Computed values

When a neutral Y monovacancy in yttrium orthotantalate (P2₁, monoclinic) (24-atom supercell) is calculated with GGA-PBE (remark: doubtful), the total spin moment per cell is 1 μB and the largest atomic spin magnetic moment is 0.328 μB.
We ran r²SCAN on AlIn₅P₂As₃Sb (Cm, monoclinic) (remark: doubtful: the gap is so narrow that the bands may be inverted) and found that its harmonic average of the effective mass of holes over crystal directions is 0.082 m_0.